Calculated properties

r²SCAN+rVV10 predicts that CsTlI3 (R-3) has an effective hole mass mh* along the direction of largest mass of 0.73 m_e, an energy separation to the next band at the valence band maximum of 0.71 eV, a minimum energy separation to the next conduction band for states near the CBM of 4.03 eV, a closest approach in energy of the top valence band to the next lower band around the VBM of 0.62 eV, a largest effective mass of either carrier type along any direction of 0.73 m_e and a larger of the electron and hole density-of-states effective masses of 3.36 m_e.

time-dependent LDA gives Li3PCl6 (R3) a TDDFT principal electron energy-loss peak position of 20.0 eV.

r²SCAN+rVV10 gives PbSnS2 (Pmc21) an effective hole mass mh* along the direction of largest mass of 1.30 m_e, an energy separation to the next band at the valence band maximum of 0.52 eV, a minimum energy separation to the next conduction band for states near the CBM of 0.69 eV, a closest approach in energy of the top valence band to the next lower band around the VBM of 0.19 eV and an average in-plane electron effective mass of 0.20 m_e.

r²SCAN predicts that CaYSe2 (P4/mmm) has a bulk resistivity at room temperature of 25.0 μΩ-cm.

r²SCAN predicts that CsBr2F (P2/m) has a volume of 33.9 Å³ per atom.

HSE predicts that gahnite (ZnAl2O4) has a computed band-gap energy of 5.98 eV.

a fit to the RPA's screening (on r²SCAN's bands) gives beta-Na2S2 (P63/mmc) an inverse screening length of 1.16 Å⁻¹.

GGA-PBEsol predicts that Mg2AuAl3 (P63/mmc) (wavelength: 300, thickness: 10) has a yellowness (b*) of 0.00, a chroma in the L*a*b* color space of 1, a solar-weighted absorptance of a planar surface of 24 %, a visible light transmission (VLT) at 10 nm film thickness of 13 %, a width of the photon-energy range with indefinite permittivity of 0.00 eV and a reflectance contrast between polarisations at 300 nm of 1 points.